InAl5NAs5 (Pmm2) by GGA-PBEsol (remark: doubtful) -> relative permittivity εr (electronic contribution, averaged over directions) 11.08, n∞ (orientational average) 3.329
InP3Ti4 (P63/mmc) by HSE06 -> theoretical band gap 0.00 eV